Calculated properties

Calculations on MgCp2 adsorbed on Si0.5Ge0.5(100)-(2×1), with one Cl on each dimer atom (associative (non-dissociative) adsorption at 0.82 nm⁻²) with ωB97M-V//r2SCAN+rVV10 (remark: not checked against measurements; one random arrangement of the alloy; at best metastable, as a reacted form is lower in r2SCAN+rVV10) yield an adsorption energy (negative if bound) of -0.55 eV.
Calculations on the decomposition of surface-bound CH$_{3}$NH$_{2}$ to surface-bound CH$_{3}$ and NH$_{2}$ on silicon-terminated Mo$_{3}$Si(110) with harmonic transition-state theory on r2SCAN+rVV10//rev-vdW-DF2 (remark: the same calculation in rev-vdW-DF2 missed its lab check on barriers) yield a log10 of the rate constant of the forward reaction in s⁻¹ at 200 °C of -9.1, a log10 of the rate constant of the forward reaction in s⁻¹ at 300 °C of -5.1, a log10 of the rate constant of the forward reaction in s⁻¹ at 400 °C of -2.3, a base-10 logarithm of the per-site reverse rate constant in s⁻¹ at 300 °C and unit coverages of -11.3 and a log10 of the reactive uptake coefficient per gas-surface collision at T = 300 °C of -11.0.
With transition-state theory on rev-vdW-DF2//r2SCAN+rVV10, we obtain for bis(ethylcyclopentadienyl)ruthenium adsorbed on a full inhibitor layer of acetylacetone (enol) (bound by Hacac + OH* → C5H7O2* + H2O; 2.8 per nm²) on Cu2O(100) with 5.6 bridging OH per nm² (a model of copper's native oxide) (1.43 nm² cell, gas at 10 Pa) (remark: not checked against measurements; with estimated vibrations) a log10 θ$_{mol}$,eq (fractional, non-reactive) at 250 °C of -9.9.
Calculations on the gas-phase reaction BH2(vinyl) → BH + C2H4 with transition-state theory on PBE0-D3(BJ) (remark: not checked against measurements; the saddle lies below the separated products) yield a log10 of the high-pressure-limit rate constant in s⁻¹ at 200 °C of -27.2, a log10 of the high-pressure-limit rate constant in s⁻¹ at 300 °C of -19.6 and a log10 of the high-pressure-limit rate constant in s⁻¹ at 400 °C of -14.2.
With r2SCAN with HSE06 band edges, we obtain for a C$_\text{O}$ center in hexagonal lanthanum oxide (1a site, nearest neighbours 6 La + 6 O, d$_{avg}$ = 2.94 Å) (remark: such peaks were too low in GaN) a luminescence band maximum for radiative capture of a hole by the defect with charge 0 of 1.33 eV.
Calculations on the Vac$_\text{Ge}$–H$_\text{i}$ complex in rutile germanium dioxide (charge -2, spin 1/2, about Cs symmetry, nucleus: Ge with 6 O at 1.86 to 1.92 Å, 1.92 Å from the atom with the most spin) with hybrid DFT (HSE06) (remark: the isotropic part lacks core polarization) yield a smallest-magnitude principal value of the ⁷³Ge hyperfine tensor of 10.2 MHz, a ⁷³Ge principal hyperfine coupling constant of intermediate magnitude of 10.4 MHz and a largest-magnitude principal value of the ⁷³Ge hyperfine tensor of 11.1 MHz.
Calculations on an unsaturated bond on Si coordinated by three O atoms close to where nitrided SiO$_{2}$ meets the Si(110) surface (at a depth of 6.1 Å in amorphous SiO$_{2}$ from interface 1) with DFT (r2SCAN) (remark: one site in one model; shallow levels aren't counted) yield a stable charge state q for E$_{F}$ = E$_{V}$ (Si) of 1 e and a thermodynamically stable charge state for E$_{F}$ at the Si CBM of 0.00 e.
With rev-vdW-DF2//r2SCAN+rVV10, we obtain for the reaction FC6H4NH2 → FC6H4NH2* (which only swaps a proton with the surface) on amorphous HfO2 with 6.7 OH per nm² (1.19 nm² cell) (remark: not checked against measurements; one patch of a glass that a learned potential made; other bonds change too; the step only swaps a proton, and leaves the molecule whole) a reaction energy with the products still adsorbed, referenced to the separated reactants of -1.17 eV.